Task: estimate the DFT-PBEsol result for wurtzite Al0.75Sc0.25N with 4.17% In on the cation sublattice (zero stress, one Al34Sc12In2N48 special quasirandom structure (SQS), single-domain) (remark: the same calculation in r2SCAN+rVV10 missed its lab check).
Answer: piezoelectric coefficient d33 16.3 pm/V, piezoelectric coefficient d31 -6.2 pm/V, piezoelectric coefficient d15 -3.2 pm/V and thin-film piezoelectric coefficient d33,f along c, substrate-clamped 9.56 pm/V

Q: What does r2SCAN+rVV10 give for a surface Si atom (bonded to 3 Si, and to O of the adsorbate; level with the adsorbate-free surface's top heavy atom) beside reacted acetylacetone (enol) (turned into C5H9O2 (with H from the slab, on Si)) on Si(100)-(2×1) with two H atoms per dimer, one at each end (adsorption density 0.85 nm⁻²) (remark: other products may be lower)?
A: The shortest Si-Si bond distance is 2.36 Å, the upper end of the Si–Si bond-length range is 2.40 Å and the substrate–adsorbate bond distance d(Si–O) is 1.66 Å.

Task: estimate the DFT-r2SCAN result for near-interfacial O_i defect in an a-HfO2/a-InGaZn4O7 stack (2.8 Å into the amorphous InGaZn4O7 from interface 1, bonded to 1 In + 1 O + 1 Zn at charge +1, bonded to 1 Ga + 3 Zn at charge -2) (remark: one site in one model; the glass itself may hold the carrier; its depth differs with its charge; the same calculation in HSE06 missed its lab check).
Answer: trap energy ET − EV for the 0/-2 transition, with respect to the a-InGaZn4O7 valence band 0.92 eV

Q: What does DFT-r2SCAN give for an O atom (bonded to 2 In and 1 Ga; 3.51 Å from the defect) at interstitial H (charge -1; as H on metal; nearest metals Zn at 1.8 Å, In at 1.9 Å, Zn at 2.5 Å, In at 3.4 Å and Zn at 3.5 Å) in amorphous InGaZnO4 (cooled at 3 K/ps) (remark: not checked against measurements; a learned potential made the glass; usually not the lowest form at this charge; includes a lasting rearrangement of the glass; without the cell's charged background, about 0.2 eV higher per unit of positive charge; with the core hole its sign may differ)?
A: The initial-state chemical shift of the O 1s binding energy from its mean in the defect-free film is -0.02 eV and the change in the atom's initial-state O 1s binding energy on introducing the defect is 0.14 eV.

Task: estimate the DFT-r2SCAN result for near-interfacial H_i defect in an a-HfO2/a-Al2O3 stack (depth of 0.3 Å in amorphous Al2O3 from interface 2, 1 O neighbor(s) in charge state +1, 2 Hf neighbor(s) in charge state -1, EF = E_VBM of a-HfO2, referenced to molecular H2) (remark: one site in one model; not converged with the cell's size; not checked against measurements).
Answer: E_f (q = -1) 3.01 eV

Task: estimate the DFT-r2SCAN result for an O atom (neighbours Zn at 1.95 Å (which has 4 O), In at 2.09 Å (4 O), In at 2.14 Å (5 O), In at 2.24 Å (7 O); 3.15 Å from the defect) at an O vacancy (charge +1; the missing O was bonded to 2 In, 1 Ga and 1 Zn; nearest metals Zn at 1.6 Å, In at 1.9 Å, In at 2.4 Å, Ga at 2.6 Å and Ga at 3.7 Å) in amorphous In-Ga-Zn-O (In:Ga:Zn = 2:3:1) (remark: not checked against measurements; a learned potential made the glass; it may ionize in a larger cell; this form is never the stable one in HSE06).
Answer: ¹⁷O isotropic hfcc -63.4 MHz, principal ¹⁷O hyperfine coupling constant of smallest magnitude -53.5 MHz, intermediate-magnitude principal component of the oxygen-17 hyperfine interaction -53.7 MHz and ¹⁷O hyperfine coupling Azz (largest-magnitude principal value) -83.1 MHz

Q: What does r2SCAN+rVV10 give for the reaction HfCl4 → HfCl3* + Cl* at a full inhibitor layer of (dimethylamino)trimethylsilane (bound by SiMe3(NMe2) → SiC5H14N* + ½ H2; 2.0 per nm²), less one molecule per cell, on bare W(110) (1.48 nm² cell)?
A: The Bader charge of the reacting W atom at the transition state is 0.09 e, the Bader charge of the reacting Hf atom at the transition state is 1.78 e and the Bader charge of the reacting Cl atom at the transition state is -0.69 e.

Q: What does r2SCAN-D4//PBE0-D3(BJ) give for the gas-phase reaction Hf(NMe2)(OMe)3 → HfH(OMe)3 + MeN=CH2 (remark: not checked against measurements; the saddle lies below the separated products)?
A: The HTS − H_reactants at 298 K, single step is 168.1 kJ mol⁻¹.

Task: estimate the DFT-r2SCAN result for interstitial H (charge +1) in amorphous ternary oxide containing indium and zinc in a mole ratio of 1 to 1 (remark: not checked against measurements; a learned potential made the glass; without the cell's charged background, about 0.2 eV higher per unit of positive charge; with the core hole its sign may differ; some sites aren't minima in HSE06; most sites include a lasting rearrangement of the glass).
Answer: initial-state O 1s core-electron binding energy shift (ΔCEBE) from the same atoms in the defect-free host, averaged over non-hydroxyl O within 4 Å of the defect, mean of 15 sites sampled 0.06 eV, lowest of 15 per-site averages of the initial-state O 1s XPS binding energy shift for non-hydroxyl oxygen within 4 Å of the defect, with respect to the same atoms in its absence -0.03 eV and initial-state O 1s BE shift (avg. over non-OH O within 4 Å of the defect vs. same atoms without it, max. of 15 sites) 0.21 eV

Task: estimate the r2SCAN+rVV10 result for an unsupported (001) nanosheet of 6 cation layers taken from the θ polymorph of Al2O3 (C2/m) (indices defined for lattice constants 11.8, 2.9, 5.6 Å, nothing adsorbed) (remark: this method missed its lab check; it may have no barrier to the lower form; only metastable).
Answer: interlayer relaxation between cation layers 1 and 2 relative to the bulk (numbered from the surface, averaged over both faces) 7.4 %, interlayer relaxation between cation layers 2 and 3 relative to the bulk (numbered from the surface, averaged over both faces) -0.2 % and interlayer relaxation between cation layers 3 and 4 relative to the bulk (numbered from the surface, averaged over both faces) 0.6 %

Task: estimate the transition-state theory on HSE06-D3(BJ)//r2SCAN+rVV10 result for phenol adsorbed on methylated amorphous SiO2 as a model for SiOCH, with 2.8 Si–CH3 nm⁻² and 1.4 OH nm⁻² (1.45 nm² periodic slab, gas held at 10 Pa) (remark: not checked against measurements; one patch of a glass that a learned potential made; the slab may have a lower form).
Answer: log10(θ) at adsorption-desorption equilibrium for the intact molecule, 250 °C, reactions ignored -5.2

Task: estimate the CCSD(T)//ωB97X-D3(BJ) result for the MoO2I + Cl⁺ + 2e⁻ channel in the electron ionization of gas-phase MoO2ClI (remark: not checked against measurements; some of this molecule's thresholds have a large triples correction).
Answer: reaction threshold energy from thermochemistry at 0 K 17.11 eV

Task: estimate the scalar-relativistic r2SCAN result for an isolated neutral Ti–As atom pair (lowest electronic state found, unrestricted calculation).
Answer: difference between the numbers of majority- and minority-spin electrons at 0.25 Å 1, difference between the numbers of majority- and minority-spin electrons at 0.3 Å 1, difference between the numbers of majority- and minority-spin electrons at 0.35 Å 1, difference between the numbers of majority- and minority-spin electrons at 0.4 Å 1, difference between the numbers of majority- and minority-spin electrons at 0.45 Å 1 and difference between the numbers of majority- and minority-spin electrons at 0.5 Å 1

Task: estimate the rev-vdW-DF2 result for a 6-atom Mo cluster on hydroxylated monoclinic HfO2(-111), with 2.3 terminal OH and 2.3 bridging OH per nm² (adsorption only, no surface reaction) (remark: the same calculation in r2SCAN+rVV10 missed its lab check; rests on an intact structure that is metastable against reacting with the surface; the flat form isn't level).
Answer: energy of the heaped or upright form less the flat-lying form -2.22 eV

Task: estimate the DFT (LDA) result for polar o-Hf0.5Zr0.5O2 with 6.25% of the cations replaced by La and 1.56% of the O sites left vacant as compensation ((111) film, equibiaxial strain -1%, one SQS realization, cell contents Hf15Zr15La2O63) (remark: not checked against measurements).
Answer: a-axis lattice parameter 5.198 Å, unit-cell parameter b 5.006 Å and unit-cell parameter c 5.052 Å

Task: estimate the HSE06 on r2SCAN+rVV10 geometries result for rs-AlN with 8.33 cation% Yb (fully relaxed, single Al44Yb4N48 SQS) (remark: this method missed its lab check; 4f levels left out).
Answer: theoretical band gap Eg (counting any defect levels) 4.3 eV

Q: What does harmonic transition-state theory on optB88-vdW//rev-vdW-DF2 give for the reaction Ni(CH2CHCH2)(Cp)* → Ni(CH2CHCH2)* + (Cp)* on Ni/Si-terminated NiSi(111) (remark: the same calculation in rev-vdW-DF2 missed its lab check on barriers; DFT didn't follow the whole path)?
A: The decadic logarithm of the forward rate coefficient in s⁻¹ at 200 °C is 9.0, the decadic logarithm of the forward rate coefficient in s⁻¹ at 300 °C is 9.7, the decadic logarithm of the forward rate coefficient in s⁻¹ at 400 °C is 10.2, the log10(k_rev/s⁻¹) at 300 °C, per site at unit coverages is -8.7 and the log10 of the reaction probability per incident gas molecule at 300 °C is 0.0.

Q: What does transition-state theory with Eckart tunneling on r2SCAN-D4//ωB97X-D3(BJ) give for the gas-phase reaction Al(CH3)3 + SiCl(OSiH3)3 → Al(CH3)2Cl + Si(CH3)(OSiH3)3 (second reactant: a molecular model of a chloride; surface modeled: silica) (remark: not checked against measurements)?
A: The log₁₀[k∞(100 °C)/(cm³ molec⁻¹ s⁻¹)] is -27.1, the log₁₀[k∞(200 °C)/(cm³ molec⁻¹ s⁻¹)] is -24.9, the log₁₀[k∞(300 °C)/(cm³ molec⁻¹ s⁻¹)] is -23.4 and the log₁₀[k∞(400 °C)/(cm³ molec⁻¹ s⁻¹)] is -22.3.

Task: estimate the DFT-r2SCAN result for non-crystalline In-Zn oxide with In and Zn in a 1:3 molar ratio (remark: a learned potential made the glass).
Answer: share of linked metal-oxygen polyhedra that share a corner 83 %, share of linked metal-oxygen polyhedra that share an edge 17 % and share of linked metal-oxygen polyhedra that share a face 0 %

Q: What does PBEsol ΔSCF on r2SCAN geometries give for a Cl-on-N substitution in AlN (charge 0, atom: N with 5 Al at 1.96 to 2.06 Å, 4.2 Å from the defect) (remark: such values missed their lab check)?
A: The change in nitrogen 1s binding energy from its perfect-crystal value is 0.80 eV.

Task: estimate the rev-vdW-DF2 result for Ru(CH3NC(CH3)NCH2)(Me-amd) adsorbed on Ru/Si-terminated CsCl-type RuSi(110) (Me-amd: N,N'-dimethylacetamidinate) (remark: this method missed its lab check).
Answer: ΔEf [Ru(s), CH4(g), NH3(g), H2(g) reference] 7.99 eV

Task: estimate the RPBE//rev-vdW-DF2 result for the reaction SiH3OC(CH3)(CHC(CH3)(O))* → acac* + SiH3* on Si-terminated MnP-type RhSi(011) (axes b < a < c) (acac: acetylacetonate) (remark: a lower, chelated state may have been missed; DFT didn't follow the whole path).
Answer: activation energy from the adsorbed reactant 0.87 eV

Task: estimate the HSE06 on r2SCAN geometries result for an O atom (bonded to 3 In; 3.94 Å from the defect) at interstitial H (charge +1; as a hydroxyl; nearest metals Ga at 2.5 Å, Ga at 2.5 Å, Ga at 2.7 Å, Ga at 2.8 Å and Ga at 3.1 Å) in amorphous ternary oxide containing indium and gallium in a mole ratio of 1 to 5 (remark: such values missed their lab check; a learned potential made the glass).
Answer: oxygen-17 quadrupolar coupling C_Q 5.92 MHz

Task: estimate the harmonic transition-state theory on RPBE//rev-vdW-DF2 result for C6H6* + O* → cyclo[CCHCHCHCHCH]* + OH* on the Ru(0001) surface.
Answer: log10 of the forward rate coefficient in s⁻¹ per surface site at 200 °C, for unit coverages of the reactants -5.4, log10 of the forward rate coefficient in s⁻¹ per surface site at 300 °C, for unit coverages of the reactants -2.2, log10 of the forward rate coefficient in s⁻¹ per surface site at 400 °C, for unit coverages of the reactants 0.1 and log10(k_rev/s⁻¹) at 300 °C, per site at unit coverages 6.3

Task: estimate the ωB97M(2)//PBE0-D3(BJ) result for the gas-phase reaction GaCl2(OPh) → GaCl2 + OPh (remark: not checked against measurements).
Answer: bond dissociation enthalpy at 298 K 295.2 kJ mol⁻¹

Task: estimate the scalar-relativistic ωB97M-V result for an isolated neutral Zr–I atom pair (energies in the center-of-mass system, classical scattering by the repulsive branch of the lowest state identified) (remark: not checked against measurements).
Answer: diffusion cross section at 100 eV 5.82 Å², diffusion cross section at 300 eV 3.56 Å², diffusion cross section at 1000 eV 1.91 Å² and diffusion cross section at 3000 eV 1.02 Å²

Q: What does RPBE//rev-vdW-DF2 give for an adlayer of CH3CH(CH2)CH3 on Al/Sc-terminated Al3Sc(111) (1.16 nm² cell) (remark: not checked against measurements)?
A: The integral formation energy per adsorbate at 0.9 nm⁻², CH4(g)/H2(g) references is 3.38 eV, the integral formation energy per adsorbate at 1.7 nm⁻², CH4(g)/H2(g) references is 3.29 eV, the integral formation energy per adsorbate at 2.6 nm⁻², CH4(g)/H2(g) references is 3.37 eV, the integral formation energy per adsorbate at 3.4 nm⁻², CH4(g)/H2(g) references is 3.40 eV, the integral formation energy per adsorbate at 4.3 nm⁻², CH4(g)/H2(g) references is 3.81 eV and the integral formation energy per adsorbate at 5.2 nm⁻², CH4(g)/H2(g) references is 4.22 eV.

Q: What does LAK on r2SCAN geometries give for an O atom (bonded to 2 Ga and 1 Zn; 3.96 Å from the defect) at an O vacancy (charge +2; the missing O was bonded to 4 In; nearest metals In at 2.1 Å, In at 2.2 Å, In at 2.6 Å, In at 2.9 Å and In at 3.5 Å) in amorphous In-Ga-Zn oxide (In:Ga:Zn = 2:1:1) (remark: such values missed their lab check; a learned potential made the glass)?
A: The oxygen-17 quadrupolar coupling C_Q is 3.55 MHz.

Task: estimate the LC-ωPBE-D3(BJ)/SMD//B3LYP-D4 result for the NH3-assisted hydrolysis of the Si–F bond in Si(OH)3-F in aqueous solution (with 3 extra explicit water molecules and 1 M etchant, via an associative route) (remark: this method missed its lab check).
Answer: reactant-complex free energy at 25 °C, referenced to the free reactants 14.7 kJ mol⁻¹, Gibbs energy of activation Δ‡G for TS1 measured from the isolated reactants (formation of the Si-O bond, 25 °C) 39.7 kJ mol⁻¹, ΔG(INT1, adduct) at 25 °C relative to separated reactants 22.5 kJ mol⁻¹, relative Gibbs energy of TS2 (hydrogen transfer, 25 °C, separated reactants as zero) 28.0 kJ mol⁻¹, Gibbs energy ΔG of the 2nd intermediate (addition complex) relative to the infinitely separated reactants at 25 °C 9.1 kJ mol⁻¹ and Gibbs free energy of TS3 (Si-F bond cleavage) relative to the separated reactants at 25 °C 29.7 kJ mol⁻¹

Q: What does CCSD(T)//PBE0-D3(BJ) give for the gas-phase reaction Pt(CO)3 → Pt(CO)2 + CO (remark: not checked against measurements)?
A: The bond dissociation enthalpy at 298 K is 70.9 kJ mol⁻¹.

Q: What does r2SCAN-D4//PBE0-D3(BJ) give for the gas-phase reaction [Sc(OEt)3]2 → 2 Sc(OEt)3 (remark: not checked against measurements)?
A: The dissociation enthalpy at 298 K is 261.3 kJ mol⁻¹.

Q: What does harmonic transition-state theory on RPBE//rev-vdW-DF2 give for the dissociation of adsorbed AlH2Cl into adsorbed AlHCl and H on the Al/Rh-terminated RhAl(110) surface (remark: an earlier saddle may be higher)?
A: The decadic logarithm of the forward rate coefficient in s⁻¹ at 200 °C is 12.9, the decadic logarithm of the forward rate coefficient in s⁻¹ at 300 °C is 12.9, the decadic logarithm of the forward rate coefficient in s⁻¹ at 400 °C is 12.9 and the log10 of the reaction probability per incident gas molecule at 300 °C is 0.0.